First-principles data

As4Ir3NiSr2 (space group P-4m2, No. 115) by DFT (r2SCAN) → volume-normalised absorption cross-section of a small spherical particle in water over 400–700 nm 25 μm²/μm³, volume-normalised absorption cross-section of a small spherical particle in water over 700–1350 nm 6.7 μm²/μm³
Ba9Ge4O (space group I4/m, No. 87) by DFT (r2SCAN) → E_form -0.92 eV/atom
BaAgAmS3 (space group C2/m) by r2SCAN+rVV10 → band center ε_5f − E_F of occupied Am states -0.81 eV, S 3p orbital occupancy per atom 4.9, band center ε_3p − E_F of occupied S states -2.71 eV
Rb2Zn3PtF12 (space group R-3m) by DFT (r2SCAN) → avg. Bader vol. (Rb) 29.5 Å^3, avg. Bader vol. (Zn) 8.6 Å^3, avg. Bader vol. (Pt) 12.4 Å^3, avg. Bader vol. (F) 15.0 Å^3
AlCFe2Y (space group Cmcm, No. 63) by DFT (r2SCAN) → absolute value of the nuclear quadrupole coupling constant of aluminum 8.12 MHz, max. NQR freq. (Al) 2.21 MHz, principal EFG component V_zz at the C site -2.39 ×10²¹ V/m², (V_xx − V_yy)/V_zz at the C site 0.16
ordered Ba0.5Ca0.5NiSi (space group P4mm, No. 99) by hybrid DFT (HSE06) → computed E_g 0.00 eV
Cl4I2MoRb2 (space group I4/mmm, No. 139) by r2SCAN+U+rVV10 → ΔE to next VB (same spin) 0.00 eV
BaLaMg2Ru (space group P4/mmm, No. 123) by DFT (r2SCAN) → real part of the dielectric constant at a wavelength of 633 nm 2.2, ε″(633 nm) 12
RbTlMoS4 (space group Cmcm) by r2SCAN+rVV10 → principal EFG component V_zz at the Mo site 0.14 ×10²¹ V/m², (V_xx − V_yy)/V_zz at the Mo site 0.16, absolute value of the nuclear quadrupole coupling constant of molybdenum 0.075 MHz, max. NQR freq. (Mo) 0.022 MHz
CoFe6Ni (space group R-3m, No. 166) by DFT (r2SCAN) → local magnetic moment on Co 1.94 Bohr magnetons, local magnetic moment on Ni 1.07 Bohr magnetons
Br3GeIn (space group Cmcm, No. 63) by r2SCAN+rVV10 → splitting of the top two valence bands 0.10 eV
Ce2Ge6Zn3 (space group Cmcm, No. 63) by DFT (r2SCAN) → Ce 5d orbital occupancy per atom 2.4, band center ε_5d − E_F of occupied Ce states -3.14 eV, Ce 4f orbital occupancy per atom 1.2, band center ε_4f − E_F of occupied Ce states -0.39 eV, Zn 3d orbital occupancy per atom 9.9, band center ε_3d − E_F of occupied Zn states -7.92 eV
SrPdPtIn5 (space group Imm2) by DFT (r2SCAN) → average Bader charge of Sr 1.44 e, average Bader charge of Pd -1.01 e, average Bader charge of Pt -1.43 e, average Bader charge of In 0.20 e
CuGaGeHf (space group P4/nmm, No. 129) by DFT (r2SCAN) → volume 16.1 A^3/atom
BGeIr3 (space group P2_1/m, No. 11) by DFT (r2SCAN) → stiffness matrix element C46 43.1 GPa
HfO6PbRa2 (space group Fm-3m, No. 225) by DFT (r2SCAN) → convex hull distance ΔE_hull 0.0 meV/atom, cohesive energy 5.63 eV/atom, D_calc 9.96 g/cm^3, E_form (SOC) -2.690 eV/atom